First-principles data

When an O atom (bonded to 2 In and 1 Zn; 2.88 Å from the defect) at an O vacancy holding one H (charge +1; as H on metal; the missing O was bonded to 2 In and 2 Zn; nearest metals Zn at 1.9 Å, In at 2.0 Å, In at 2.4 Å, Zn at 2.5 Å and Zn at 3.8 Å) in amorphous InGaZnO4 is calculated with LAK on r²SCAN geometries (remark: such values missed their lab check; a learned potential made the glass), the ¹⁷O quadrupole coupling C_Q (eQV_zz/h) is 3.34 MHz.
When an O atom (bonded to 3 In and 1 Ga; 3.80 Å from the defect) at interstitial H (charge -1; as a hydroxyl; nearest metals Ga at 2.7 Å, Zn at 2.7 Å, In at 2.9 Å, In at 2.9 Å and In at 3.1 Å) in amorphous 2:2:1 indium-gallium-zinc oxide is calculated with LAK on r²SCAN geometries (remark: such values missed their lab check; a learned potential made the glass; metals trap two of the electrons, and in HSE06 such forms are almost never as stable as charge +1), the ¹⁷O quadrupole coupling C_Q (eQV_zz/h) is 2.43 MHz.
We ran LAK on r²SCAN geometries on an O atom (bonded to 2 In and 1 Zn; to 2 In and 2 Zn without the defect; 1.71 Å from the defect) at an O vacancy holding two H (charge +2; as one H on metal and a hydroxyl; the missing O was bonded to 3 In and 1 Zn; nearest metals In at 2.1 Å, In at 2.1 Å, In at 2.6 Å, Zn at 2.7 Å and In at 3.6 Å) in amorphous In-Ga-Zn oxide (In:Ga:Zn = 5:1:3) (remark: such values missed their lab check; a learned potential made the glass; includes a lasting rearrangement of the glass) and found that its ¹⁷O quadrupole coupling C_Q (eQV_zz/h) is 3.17 MHz.
When an O atom (bonded to 2 In, 1 Ga and 1 Zn at 1.91 to 2.24 Å) in amorphous 2:1:1 indium-gallium-zinc oxide (defect-free, melt-quenched sample 1) is calculated with LAK on r²SCAN geometries (remark: such values missed their lab check; a learned potential made the glass), the ¹⁷O quadrupole coupling C_Q (eQV_zz/h) is 1.61 MHz.
We ran HSE06 on r²SCAN geometries on an O atom (bonded to 1 In and 3 Zn; 2.78 Å from the defect) at an O vacancy holding two H (charge 0; as two H on metals; the missing O was bonded to 3 In and 1 Zn; nearest metals Zn at 2.1 Å, In at 2.2 Å, In at 2.3 Å, In at 2.5 Å and Zn at 3.1 Å) in amorphous 4:2:3 indium-gallium-zinc oxide (remark: such values missed their lab check; a learned potential made the glass) and found that its ¹⁷O quadrupole coupling C_Q (eQV_zz/h) is 3.35 MHz.
We ran r²SCAN on an O atom (of a hydroxyl; neighbours Zn at 2.04 Å (which has 4 O), In at 2.17 Å (6 O), In at 2.24 Å (5 O); H at 0.979 Å; 0.98 Å from the defect) at interstitial H (charge +1; as a hydroxyl; nearest metals Zn at 2.5 Å, In at 2.5 Å, In at 2.7 Å, In at 2.7 Å and In at 2.8 Å) in amorphous In-Zn oxide (In:Zn = 1:2) (remark: such values missed their lab check; a learned potential made the glass) and found that its ¹⁷O quadrupole coupling C_Q (eQV_zz/h) is -5.81 MHz and its asymmetry η_Q of the quadrupole coupling tensor is 0.36.
We ran HSE06 on r²SCAN geometries on an O atom (bonded to 1 In, 2 Ga and 1 Zn; 3.27 Å from the defect) at an O vacancy (charge +2; the missing O was bonded to 1 In and 2 Ga; nearest metals Ga at 1.7 Å, Ga at 2.1 Å, In at 2.8 Å, Zn at 3.0 Å and Ga at 3.4 Å) in amorphous In-Ga-Zn oxide (In:Ga:Zn = 1:4:1) (remark: such values missed their lab check; a learned potential made the glass; the sign means little, as η is near 1) and found that its ¹⁷O quadrupole coupling C_Q (eQV_zz/h) is -2.45 MHz.
When an O atom (neighbours Zn at 2.02 Å (which has 4 O), Zn at 2.04 Å (4 O), Zn at 2.05 Å (4 O), In at 2.20 Å (5 O); 2.07 Å from the defect) at an O vacancy (charge +2; the missing O was bonded to 1 In and 3 Zn; nearest metals Zn at 1.9 Å, In at 2.6 Å, Zn at 2.7 Å, Zn at 2.7 Å and Zn at 3.1 Å) in non-crystalline In-Zn oxide of metal composition In:Zn = 1:3 is calculated with HSE06 on r²SCAN geometries (remark: such values missed their lab check; a learned potential made the glass), the ¹⁷O quadrupole coupling C_Q (eQV_zz/h) is -2.98 MHz and the asymmetry η_Q of the quadrupole coupling tensor is 0.44.
We ran LAK on r²SCAN geometries on an O atom (bonded to 3 In at 2.09 to 2.17 Å) in amorphous 4:1:1 indium-gallium-zinc oxide (defect-free, melt-quenched sample 4) (remark: such values missed their lab check; a learned potential made the glass) and found that its ¹⁷O quadrupole coupling C_Q (eQV_zz/h) is -3.49 MHz.
We ran LAK on r²SCAN geometries on an O atom (bonded to 3 In and 1 Zn; 2.91 Å from the defect) at an O vacancy holding one H (charge +1; as H on metal; the missing O was bonded to 1 In and 2 Ga; nearest metals Ga at 2.1 Å, Ga at 2.4 Å, In at 2.7 Å, Zn at 3.2 Å and Zn at 3.2 Å) in amorphous In-Ga-Zn oxide (In:Ga:Zn = 2:1:2) (remark: such values missed their lab check; a learned potential made the glass) and found that its ¹⁷O quadrupole coupling C_Q (eQV_zz/h) is 2.19 MHz.
We ran r²SCAN on an O atom (bonded to 1 In and 3 Zn; 3.19 Å from the defect) at an O vacancy holding one H (charge +1; as H on metal; the missing O was bonded to 1 In, 1 Ga and 1 Zn; nearest metals Ga at 1.7 Å, Zn at 1.9 Å, In at 2.9 Å, Zn at 3.5 Å and Ga at 3.5 Å) in amorphous 1:2:1 indium-gallium-zinc oxide (remark: such values missed their lab check; a learned potential made the glass; includes a lasting rearrangement of the glass) and found that its ¹⁷O quadrupole coupling C_Q (eQV_zz/h) is -1.72 MHz and its asymmetry η_Q of the quadrupole coupling tensor is 0.45.
When an O atom (of a hydroxyl; neighbours Zn at 2.04 Å (which has 4 O), In at 2.21 Å (6 O), In at 2.25 Å (6 O); H at 1.008 Å; 1.01 Å from the defect) at interstitial H (charge +1; as a hydroxyl; nearest metals In at 2.3 Å, Zn at 2.5 Å, In at 2.6 Å, In at 2.6 Å and In at 2.9 Å) in non-crystalline In-Zn oxide of metal composition In:Zn = 1:1 is calculated with HSE06 on r²SCAN geometries (remark: such values missed their lab check; a learned potential made the glass; the sign means little, as η is near 1), the ¹⁷O quadrupole coupling C_Q (eQV_zz/h) is 3.91 MHz and the asymmetry η_Q of the quadrupole coupling tensor is 0.64.